Al₂NiSe₄ (C2/m)
functional: DFT (LDA)
remark: not the ground state; doubtful: it includes the strain energy of another functional's geometry
formation energy from the elements: -0.59 eV/atom

LaTlSeTe (R3m)
functional: TPSS
hole effective mass (harmonic mean over directions): 0.317 m_0

Fe6InSi (R-3m)
functional: SevenNet-l3i5 (machine-learned potential)
formation energy from the elements: -0.09 eV/atom

Zr3Fe2Au (P4/mmm)
functional: hybrid DFT (HSE06)
formation energy from the elements: 0.02 eV/atom